DFT results

| Compound | System | Theory | Remark | Nuclear quadrupole coupling constant C_Q of ¹⁷O [MHz] | η (EFG) |
|---|---|---|---|---|---|
| amorphous InGaZnO4 of low density (5.53 g/cm³) | O atom (neighbours Ga at 1.94 Å (which has 5 O), In at 2.08 Å (4 O), In at 2.19 Å (6 O); 3.5 Å from the defect) at an O vacancy (charge 0; the missing O was bonded to 2 In and 2 Ga; nearest metals Ga at 1.7 Å, In at 1.8 Å, In at 2.4 Å, Ga at 2.5 Å and In at 3.3 Å) | LAK on r²SCAN geometries | such values missed their lab check; a learned potential made the glass | 4.40 | 0.46 |